Computed values

crystal & symmetry & case & functional & κ$_L$ ∥ a (within one 100 nm grain) [W/m·K] & intragranular κ$_{lat}$ along the b axis (grain size 100 nm) [W/m·K] & grain-interior phonon thermal conductivity parallel to c at 100 nm grain size [W/m·K] \\
\hline
δ-Y$_2$S$_3$ & - & at 600 kelvin & DFT-r2SCAN & 1.2 & 1.8 & 1.0 \\
Ca$_2$CuF$_6$ & Cmce & at 300 kelvin & DFT-r2SCAN & 2.5 & 3.0 & 3.0 \\
Bi$_2$WO$_4$(TeO$_3$)$_2$ & C2/c & at 300 kelvin & r2SCAN+rVV10 & 1.4 & 1.8 & 1.8 \\
CuZnP$_2$O$_7$ & P-1 & at 300 kelvin & DFT-r2SCAN & 4.0 & 4.0 & 2.2 \\